Computed values

DFT-r2SCAN predicts that M'-LuTaO4 has a shortest distance from Lu to its first shell of neighbours of 2.246 Å and a longest distance from Lu to its first shell of neighbours of 2.529 Å.